Computed values

SnIn$_{3}$Au$_{2}$Pd [P$\bar{1}$, no. 2] by PET-OMAD-S (machine-learned potential) (remark: doubtful: the cell and its end members may not have kept one structure) => ΔH$_{mix}$ relative to PdAu$_{2}$Sn$_{4}$ (C2/m) and PdAu$_{2}$In$_{4}$ (C2/m) -1.816 meV per atom
AgPtZr$_{4}$ [P4/mmm, no. 123] by BEEF-vdW => N(E) within ~0.4 eV of E$_{F}$ 0.661 states/eV per atom
UB$_{2}$C [R$\bar{3}$m, no. 166], sulfur replacing carbon, 1/6 substitution by DFT-r2SCAN (remark: doubtful: it includes the strain energy of another functional's geometry) => ΔE$_{sub}$ 1.54 eV
mitrofanovite Pt$_{3}$Te$_{4}$ [R$\bar{3}$m, no. 166], rhenium replacing platinum (next to 3 Pt and 3 Te), 1/12 substitution by AM05 => N(E) within ~0.4 eV of E$_{F}$ 0.384 states/eV per atom
Mo$_{3}$NbSe$_{6}$Te$_{2}$ [P1, no. 1], bromine replacing tellurium (next to 1 Mo and 2 Nb), 1/4 substitution by MACE-MPA-0 (machine-learned potential) (remark: doubtful: it includes the strain energy of another functional's geometry) => ΔE$_{sub}$ -0.61 eV
Pd$_{3}$C [R$\bar{3}$c, no. 167] by DFT-r2SCAN => average volume per atom 13.2 A^3/atom
AlNi$_{3}$Ta$_{2}$(10$\bar{1}$0) slab [P6$_{3}$/mmc, no. 194], 4.2 Å thick film by DFT (LDA) (remark: doubtful: it includes the strain energy of another functional's geometry) => surface energy σ 3.24 J/m2
PtRh$_{2}$Y [C2/m, no. 12], cobalt replacing platinum (site 1 of 2), 1/9 substitution by DFT-r2SCAN => a-axis lattice constant 9.122 Å, b 5.258 Å, c-axis lattice parameter 9.200 Å, average of the 6 shortest interatomic distances from the doping site 2.575 Å, relative change in volume per atom -0.615 %
InSbO3 [R-3], sheet, 3 layers by MS0 => ionization potential (IP) 5.71 eV
Ir2Co3NiAl2 [Pmmm] by DFT-PBEsol => N(E) within ~0.4 eV of E$_{F}$ 1.148 states/eV per atom, spin polarization around the Fermi energy -34.99 %, maximum local spin moment 1.453 Bohr magnetons
Al$_{7}$Ni [Fm$\bar{3}$m, no. 225], copper replacing nickel, 1/4 substitution by DFT-HSE06 => ΔE$_{sub}$ 0.61 eV
CdCu$_{2}$SiS$_{4}$ [Pmn2$_{1}$, no. 31], antimony replacing cadmium, 1/4 substitution by PBEsol+D3 => total magnetization of the cell 1 Bohr magnetons, maximum local spin moment 0.455 Bohr magnetons
Mo$_{4}$TaTi(010) slab [Cmmm, no. 65], 9.5 Å thick film by DFT-r2SCAN => N(E) within ~0.2 eV of E$_{F}$ 1.652 states/eV per atom
Mo$_{2}$Zr$_{2}$C$_{3}$ [P$\bar{1}$, no. 2], boron replacing carbon (next to 3 Mo and 3 Zr), 1/15 substitution by DFT-r2SCAN => ΔE$_{sub}$ 0.41 eV
ZrSnO$_{3}$ [R$\bar{3}$, no. 148], two-dimensional structure, 2L by TASK => ionization potential (IP) 5.37 eV
Rh3Cu3S8 [R-3m], P substituting for S (next to 1 Cu and 3 Rh), 3.12% P by DFT-HSE06 => N(E) within ~0.4 eV of E$_{F}$ 0.341 states/eV per atom
Sn3Te4 [R-3m], neutral Te interstitial, 28-atom cell, Sn-rich by rVV10 (remark: doubtful) => E$_{f}$ 0.88 eV
Sc2Sb2Se3Te3, Pb substituting for Sb (3-fold site) in a sheet, 25% Pb by WC (remark: doubtful) => workfunction 5.06 eV
SrZrTeO6 [P312], neutral Zr interstitial, 27-atom cell, from the pure elements by DFT-PBEsol => E$_{f}$ -4.27 eV
PtSnS [Pca21], (100) surface, 9.2 Å film by DFT-PBEsol => ionization potential (IP) 4.58 eV
Au$_{3}$Pd$_{2}$Ca$_{2}$(001) slab [C2/m, no. 12], 6.4 Å thick film by r²SCAN+SOC => workfunction 4.49 eV
Al8P3As4Sb [Pm], neutral As vacancy (site 3 of 4), 64-atom cell by DFT-HSE06 => theoretical widest DOS gap near the Fermi level E$_{F}$ 0.534 eV, theoretical HOMO-LUMO energy gap ΔE$_{HL}$ 0.534 eV, total magnetization of the cell 1 Bohr magnetons, maximum local spin moment 0.181 Bohr magnetons
ordered NiGa$_{0.8}$Al$_{0.2}$(101) slab [P4/mmm, no. 123], 8.5 Å thick film by DFT-PBEsol => surface energy σ 2.10 J/m2
La2YRhPd2Sn3 [Amm2], (010) surface, 19.6 Å film by BEEF-vdW (remark: doubtful: it includes the strain energy of another functional's geometry) => surface energy σ 1.08 J/m2